Simulation summary

When the recoil ejection of SiH from the surface of β-Si₃N₄(0001) with 6.0 Si–H bonds and 6.0 NH groups per nm² (outward normal recoil of the entire SiH group, E = 19.9 eV (3 Si-N bonds to the substrate, Si depth 1.16 Å from the topmost atom), 1.50 nm² lateral cell, 0 K, 1 trajectory, ejected fragment = kicked atoms + ligands carried along − any that split off) is calculated with r2SCAN molecular dynamics (remark: may be off, as the trajectory didn't conserve energy well), the peak restoring force F_max on the ejecting fragment is 9.52 eV/Å and the Δz at F_max for the departing fragment is 1.17 angstrom.
When the recoil ejection of HfS from the surface of reconstructed clean m-HfO₂(001) surface, subsequently with S substituted for O at 8.5 nm⁻² (15.58 eV recoil along the outward surface normal applied to HfS as a unit, bridging ligands included, 2 Hf-O, 3 Hf-S and 1 S-Hf surface bonds, Hf 1.38 Å beneath the topmost atom, 1.06 nm² supercell, T = 0 K, single MD trajectory, fragment taken as the kicked atoms with any ligands carried along, less any that detached) is calculated with r2SCAN molecular dynamics, the peak restoring force F_max on the ejecting fragment is 5.34 eV/Å and the Δz at F_max for the departing fragment is 0.64 angstrom.